| Crystal | Method | Remark | Thermochemical onset at 0 K [eV] |
|---|---|---|---|
| gas-phase negative ion formation via e⁻ + AsOI → AsI⁻ + O | r2SCAN-D4//ωB97X-D3(BJ) | not checked against measurements | 3.61 |
| the gas-phase ion-pair formation e⁻ + Si(OH)(OEt)2 → Si(OEt)2⁺ + OH⁻ + e⁻ | B2GP-PLYP-D3(BJ)//ωB97X-D3(BJ) | not checked against measurements | 9.85 |
| the gas-phase dissociative ionization e⁻ + FeBr(CO)3 → Fe(CO)3⁺ + Br + 2 e⁻ | r2SCAN-D4//ωB97X-D3(BJ) | not checked against measurements; a ground state's spin is unsure | 10.83 |
| gas-phase negative ion formation via e⁻ + InHF → InH⁻ + F | ωB97M-V//ωB97X-D3(BJ) | not checked against measurements | 3.32 |
| gas-phase dissociative ionization e⁻ + ZrH(NHMe)3 → ZrH(NHMe)2⁺ + NHMe + 2 e⁻ | B2GP-PLYP-D3(BJ)//ωB97X-D3(BJ) | not checked against measurements | 10.02 |
| formation of the SbClI⁺/Cl⁻ ion pair in electron collisions with free SbCl2I molecules | B2GP-PLYP-D3(BJ)//ωB97X-D3(BJ) | not checked against measurements | 7.71 |
| gas-phase dissociative electron attachment e⁻ + SnH(OMe)3 → SnH(OMe)2 + OCH3⁻ | B2GP-PLYP-D3(BJ)//ωB97X-D3(BJ) | not checked against measurements | 1.78 |
| reaction SbCl2(SH)(g) + e⁻ → SbCl2⁺(g) + SH⁻(g) + e⁻ | B2GP-PLYP-D3(BJ)//ωB97X-D3(BJ) | not checked against measurements | 8.66 |
| the gas-phase dissociative ionization e⁻ + SiI(OMe)2 → SiI(OMe)⁺ + OCH3 + 2 e⁻ | r2SCAN-D4//ωB97X-D3(BJ) | not checked against measurements | 11.43 |
| gas-phase dissociative ionization e⁻ + SiI(OMe)3 → Si(OMe)3⁺ + I + 2 e⁻ | ωB97M-V//ωB97X-D3(BJ) | not checked against measurements | 9.57 |
| the gas-phase dissociative ionization e⁻ + CuCl(PF3) → CuCl + PF3⁺ + 2 e⁻ | B2GP-PLYP-D3(BJ)//ωB97X-D3(BJ) | not checked against measurements | 12.98 |
| S(O)H2 + O⁺ + 2e⁻ channel in the electron ionization of gas-phase SO2H2 | PBE0-D3(BJ)//ωB97X-D3(BJ) | not checked against measurements | 18.17 |
| gas-phase ion-pair formation e⁻ + BMe2(SiCl3) → BMe2⁺ + SiCl3⁻ + e⁻ | CCSD(T)//ωB97X-D3(BJ) | not checked against measurements | 7.02 |
| the gas-phase dissociative ionization e⁻ + Hf(OMe)3 → Hf(OMe)2 + OCH3⁺ (rearranged) + 2 e⁻ | PBE0-D3(BJ)//ωB97X-D3(BJ) | not checked against measurements | 12.21 |
| gas-phase DEA reaction TiF4 + e⁻ → TiF3 + F⁻ | CCSD(T)//ωB97X-D3(BJ) | not checked against measurements | 2.42 |
| formation of the GeF⁺/H⁻ ion pair in electron collisions with free GeHF molecules | B2GP-PLYP-D3(BJ)//ωB97X-D3(BJ) | not checked against measurements | 9.71 |
| gas-phase dissociative ionization e⁻ + TiCp(NH2) → Ti(NH2)⁺ + Cp + 2 e⁻ | r2SCAN-D4//ωB97X-D3(BJ) | not checked against measurements | 10.64 |
| formation of the MnCl2⁺/Cl⁻ ion pair in electron collisions with free MnCl3 molecules | r2SCAN-D4//ωB97X-D3(BJ) | not checked against measurements | 8.89 |
| the gas-phase dissociative ionization e⁻ + ZnH(NH2) → Zn(NH2) + H⁺ + 2 e⁻ | B2GP-PLYP-D3(BJ)//ωB97X-D3(BJ) | not checked against measurements | 16.96 |
| the gas-phase dissociative electron attachment e⁻ + RhOBr2 → RhBr2 + O⁻ | B2GP-PLYP-D3(BJ)//ωB97X-D3(BJ) | not checked against measurements | 2.83 |
| SnH(OH)2 + H⁺ + 2e⁻ channel in the electron ionization of gas-phase SnH2(OH)2 | r2SCAN-D4//ωB97X-D3(BJ) | not checked against measurements | 16.51 |
| gas-phase dissociative ionization e⁻ + RuMeF → RuF + CH3⁺ + 2 e⁻ | r2SCAN-D4//ωB97X-D3(BJ) | not checked against measurements | 12.70 |
| ZnF2-loss channel giving ZnF2⁻ in gas-phase DEA to (ZnF2)2 | PBE0-D3(BJ)//ωB97X-D3(BJ) | not checked against measurements | 0.29 |
| dissociative (e,2e) ionization of gas-phase Pt(OH) to Pt⁺ and neutral OH | r2SCAN-D4//ωB97X-D3(BJ) | not checked against measurements | 12.50 |